DFT results

trigonal Cd₃Mg₃S₄Se₂ (P3m1, No. 156), under biaxial strain of -3% in the (0001) plane / PBEsol+D3 / mean electron effective mass: 0.17 electron masses
monoclinic TlAgBr₂Cl₂ (Cm, No. 8) / r2SCAN+D3(BJ) / mean electron effective mass: 0.47 electron masses
orthorhombic ordered Cd₀.₇₅Hg₀.₂₅Te (Fmm2, No. 42) / hybrid DFT (HSE06) / mean electron effective mass: 0.07 electron masses
monoclinic Cd₄GeSiO₈ (P2/m, No. 10), under biaxial strain of +0.8% in the (010) plane / GLLB-SC / mean electron effective mass: 0.23 electron masses
C2As4O4Se3 (C2/c) / r2SCAN+D3(BJ) / mean electron effective mass: 1.42 electron masses
tetragonal ordered AlP₀.₇₅Sb₀.₂₅ (P-4m2, No. 115), lattice parameters set to Al₄As₃Sb values / DFT (r2SCAN) (remark: doubtful) / mean electron effective mass: 0.31 electron masses
tetragonal TiAg₂MgSe₄ (I-4, No. 82) / BEEF-vdW (remark: doubtful) / mean electron effective mass: 1.08 electron masses
tetragonal Li₃NbO₄ (lithium orthoniobate) (I-42m, No. 121) / DFT (r2SCAN) (remark: doubtful) / mean electron effective mass: 2.72 electron masses